Calculated properties

r2SCAN run on InIrBa4 [C2/c] finished: net magnetic moment = 0.01 μB per atom